Calculated properties

Calculations on the (110) surface of Zr2FePd in P4/mmm (9.0 Å film) with DFT-PBEsol yield a surface energy γ of 1.7 J m⁻². Calculations on Pb_Sb (4-fold site) in BiAg4Sr2Sb3 in P-4m2 (1 out of 12) with r2SCAN+SOC (remark: doubtful: it includes the strain energy of another functional's geometry) yield a ΔE_sub of 0.1 eV. Calculations on NiCu3Te2Se2 in Cmm2 with MACE-MPA-0 (machine-learned potential) yield an average volume per atom of 23 Å^3/atom. With DFT-r2SCAN, we obtain for Mg substituting for Ti in TiRh7 in Fm-3m (1 in 4) an a of 7.621 Å, a ⟨d_NN⟩ (dopant site, 12-fold coordination) of 2.725 Å and a volumetric strain based on volume per atom of 0.144 %.